Calculated properties

According to RPBE on r2SCAN geometries, chromium at an interstitial site in HfN (Fm3̄m) (remark: not checked against measurements) has a dissolution energy of Cr, referenced to bulk Cr of 7.88 eV.
At the RPBE on r2SCAN geometries level, an extra In atom in amorphous TaB2 (relaxed from the largest voids, mean over sites) (remark: not checked against measurements; a learned potential made the glass) shows a heat of solution relative to bulk In of 3.77 eV.